| formula | symmetry | system | method | remark | result |
|---|---|---|---|---|---|
| InGaZnO$_{4}$ in a low-density amorphous state at 5.24 g/cm³ | - | O atom (neighbours Zn at 2.05 Å (which has 4 O), Zn at 2.07 Å (3 O), In at 2.11 Å (5 O), In at 2.18 Å (6 O); 2.71 Å from the defect) at an O vacancy holding two H (charge +1; as two H on metals; the missing O was bonded to 2 Ga and 2 Zn; nearest metals Ga at 1.8 Å, Zn at 2.1 Å, Ga at 2.7 Å, Zn at 3.0 Å and Zn at 3.6 Å) | r2SCAN | a learned potential made the glass; the structure isn't a minimum in HSE06; this form is never the stable one in HSE06 | net s spin on the atom (in its PAW sphere) 0.002 electrons; net p spin on the atom (in its PAW sphere) 0.061 electrons |
| oxygen vacancy near the a-SiO$_{2}$/a-InGaZnO$_{4}$ interface | - | 5.3 Å into the amorphous InGaZnO4 from interface 2, at a site bonded to 2 In + 2 Zn | HISS | one site in one model; one charge is only metastable; the glass itself may hold the carrier; not converged with the cell's size; a lower structure may be missing; the same calculation in HSE06 missed its lab check | transition level above valence band of amorphous InGaZnO4 (+2/0) 3.75 eV |
| the aqueous cleavage of the Si-O bond of Si(OSi(OH)3)(OH)2-OSi(OH)3 (a cluster model of SiO2) by HF | - | 3 further explicit waters, etchant at 1 mol/L, associative path | ωB97M-V/C-PCM//B3LYP-D4 | this method missed its lab check | Gibbs energy of the product complex relative to the separated reactants (25 °C) -0.5 kJ/mol |
| polar orthorhombic (Pca21) HfO$_{2}$ with Sr on 3.12% of the cation sites and compensating vacancies on 1.56% of the O sites | - | (001) film at 0% biaxial strain, one quasi-random Hf31SrO63 cell, uniform polarization reversal with the polar and spacer layers swapping roles | r²SCAN+rVV10 | not checked against measurements; the band's highest image may be no saddle | switching barrier 76.9 meV per formula unit |
| removal of one chlorine atom from an isolated MoOCl$_{3}$ molecule to leave MoOCl$_{2}$ | - | - | r²SCAN-D4//ωB97X-D3(BJ) | not checked against measurements | bond dissociation energy at 0 K 3.57 eV |
| t-zirconia | - | As on the O site (AsO) | r²SCAN with HSE06 band edges | this method missed its lab check | highest stable charge 7 e; lowest stable charge -1 e |
| gaseous PtO2⁺ | - | doublet, cation of: platinum dioxide | ωB97X-D3(BJ) | - | zero-point energy 0.106 eV |
| gas-phase ligand exchange between ZnCl$_{2}$ and Al(C$_{2}$H$_{5}$)$_{3}$ to form Zn(C$_{2}$H$_{5}$)Cl and Al(C$_{2}$H$_{5}$)$_{2}$Cl | - | - | ωB97X-D3(BJ) | - | reaction entropy at 298 K and 1 bar 19.7 J/(mol K); zero-point contribution to the reaction enthalpy 3.1 kJ/mol |
| amorphous In-Zn oxide (In:Zn = 1:2) | - | O atom (of a hydroxyl; neighbours In at 2.11 Å (which has 4 O), In at 2.18 Å (6 O); H at 0.992 Å; 0.99 Å from the defect) at an O vacancy holding two H (charge +2; as one H on metal and a hydroxyl; the missing O was bonded to 2 In and 2 Zn; nearest metals Zn at 1.9 Å, In at 2.0 Å, In at 2.3 Å, Zn at 3.0 Å and Zn at 3.5 Å) | HSE06 on r²SCAN geometries | such values missed their lab check; a learned potential made the glass; the sign means little, as η is near 1 | quadrupole coupling C_Q of ¹⁷O 5.78 MHz; field-gradient asymmetry η 0.82 |
| trinickel aluminide (Ni$_{3}$Al) | Pm$\bar{3}$m | fluorine trapped by the nickel vacancy, F next to 1 Al and 2 Ni | r2SCAN | run without spin, though r2SCAN would give the crystal moments | vibrational energy ħω of F in the fixed host (lowest of three modes) 21 meV; vibrational energy ħω of F in the fixed host (middle of three modes) 23 meV; vibrational energy ħω of F in the fixed host (highest of three modes) 40 meV |
| Ru(0001)-(2×2)-O (0.25 ML, hcp sites) | - | reaction MoOCl4 → MoOCl3* + Cl*, 1.01 nm² cell, gas at 10 Pa | transition-state theory on rev-vdW-DF2//r²SCAN+rVV10 | this method missed its lab check on sticking probabilities; an upper limit; no saddle was found | log10 of the reaction probability per collision (250 °C) 0.0 |
| sphalerite-type AlN with B occupying 6.25% of the cation sublattice | - | stress-free, one quasi-random Al45B3N48 cell | PBEsol | not checked against measurements | lattice constant a 4.331 Å |
| bond scission of adsorbed WOBr$_{4}$ that gives WOBr$_{3}$* and Br* on tungsten (110) | - | - | harmonic transition-state theory on RPBE//rev-vdW-DF2 | a bond is so stretched that an adsorbate may be little more than its pieces; no saddle, as the path falls straight to the products; a reactant or product has no intact minimum | log10 of the backward rate constant in s⁻¹ (300 °C, per site at unit coverages) 3.2 |
| Ca3Ir4Ge4 | I-43m | r2SCAN structure | LAK + Boltzmann transport with a constant mean free path | not checked against measurements | transverse orbital magnetoresistance Δρ/ρ (averaged over three axes, with field times mean free path at 100 T nm) 2.3 %; transverse orbital magnetoresistance Δρ/ρ (averaged over three axes, with field times mean free path at 1000 T nm) 64 %; longitudinal orbital magnetoresistance Δρ/ρ (averaged over three axes, with field times mean free path at 100 T nm) 1.5 %; longitudinal orbital magnetoresistance Δρ/ρ (averaged over three axes, with field times mean free path at 1000 T nm) 30 % |
| Cu$_{80}$Al$_{20}$ in amorphous form | - | melt-quenched | PBEsol | one sample is partly crystalline; a learned potential made the glass | density 7.68 g/cm³ |
| second transition state in the aqueous cleavage of the Si-N bond of Si(NHSiH3)(NH2)2-NHSiH3 (a cluster model of silicon nitride) by HF with H3O⁺ | - | 3 further explicit waters, etchant at 1 mol/L, its parts already together, associative path; at this point: Si-O forms | B3LYP-D4/C-PCM | - | Si-N distance (bond to the leaving group) 1.734 Å; magnitude of the imaginary frequency 71 cm-1; Si-O distance (forming bond) 2.609 Å; angle between the forming bond and the bond to the leaving group 178 degrees |